| Formula | System | Theory | Remark | E_ads before reaction (negative = bound) [eV] | ΔE from infinitely separated reactants to infinitely separated products [eV] | ΔE_rxn (separated reactants → separated products, best site found) [eV] | ΔE (separated reactants → adsorbed products, before desorption) [eV] | Gaseous product desorption energy [eV] |
|---|---|---|---|---|---|---|---|---|
| low-cristobalite SiO2(101) carrying 4.9 single (Q³) SiOH groups per 100 Å² | reaction O-H* + Sn(OMe)4 → O-Sn(OMe)3* + MeOH (first ligand exchange), 1.63 nm² cell | r2SCAN+rVV10 | not checked against measurements | -1.75 | -0.99 | -1.22 | -1.84 | 0.85 |